With HSE06, we obtain for Mg2GeO4 (space group R-3) a magnetization M of 0.00 μB per atom.

With r²SCAN, we obtain for CaCuSF (space group P4/nmm) a magnetization M of 0.00 μB per atom.

With r²SCAN, we obtain for La4Zn2O (space group Fd-3m) a magnetization M of 0.00 μB per atom.

With r²SCAN, we obtain for CsBiMo2O8 (space group P2/c) a magnetization M of 0.00 μB per atom.